DFT results

r2SCAN+rVV10 predicts that the ligand transfer F* + SiBr4 → Br* + SiFBr3, which hands Br to a top Al atom (originally bonded to 2 O and 2 F) on fluorinated α-Al2O3(0001), θ(F) = 10.2 nm⁻² (1.37 nm² surface cell) (remark: the starting site has a lower form) has a bromine-aluminum distance in the transition-state geometry, for the bond that forms of 2.38 Å, a silicon-fluorine distance in the transition-state geometry, for the bond that forms of 1.84 Å, a r(Si-Br) at the TS, bond broken of 2.67 Å, a r(F-Al) at the TS, bond broken of 1.81 Å and a lower limit of the imaginary vibrational frequency at the transition state of 57 cm^-1.